First-principles data

barium strontium copper germanide (BaSrCuGe), slab model of the (11-20) surface, roughly 9 angstroms thick, using the ordered phase's crystallographic axes by optB88-vdW => work function Φ 2.85 eV
MoPd2Au2 [P-3m1], (10-10) surface, 4.8 Å film by HSE (remark: doubtful) => work function Φ 4.76 eV
intermetallic Co3Ag [P-6m2], (11-20) face, 6.4-Å-thick slab by GGA-PBEsol => work function Φ 4.49 eV
LaHg2 [P6/mmm], (11-20) surface, 10.0 Å film by rev-vdW-DF2 => work function Φ 4.03 eV
scandium palladium aluminum silicide (Sc3PdAl3Si2) [P-62m], (10-10) face, 22.8-Å-thick slab by HSE => work function Φ 3.27 eV
VPd6Cu5 [Cmmm], (010) surface, 11.7 Å film by GGA-PBEsol => work function Φ 4.79 eV
Ti3Pt2PdZn2Al [Amm2], (010) surface, 19.3 Å film by HISS => work function Φ 4.57 eV
intermetallic ZrPd2In, slab model of the (110) surface, thickness ≈ 7 Å, Ga substituted for the outermost In by HSE => work function Φ 4.21 eV